## LaGa2P3 [P3m1]
r2SCAN+rVV10 results
enthalpy of formation: -0.9 eV per atom

## AlTiN2 [R-3m]
r2SCAN results
enthalpy of formation: -1.6 eV per atom

## CsMoO$_{3}$F [P$\bar{4}$2$_{1}$m]
PBEsol results
enthalpy of formation: -2.3 eV per atom

## cesium zirconium titanium fluoride Cs$_{5}$ZrTiF$_{13}$ [P3m1]
r2SCAN results
enthalpy of formation: -3.5 eV per atom

## CuSi$_{2}$O$_{5}$ [C2/m]
r2SCAN+U+rVV10 results
enthalpy of formation: -2.5 eV per atom

## MoS4 [Pm]
r2SCAN+rVV10 results
enthalpy of formation: -0.6 eV per atom

## tungsten molybdenum nitride WMo$_{2}$N$_{3}$ [P6$_{3}$mc]
r2SCAN results
enthalpy of formation: -0.4 eV per atom

## AgMnSbO4F2 [P21/c]
r2SCAN+U+rVV10 results
enthalpy of formation: -1.7 eV per atom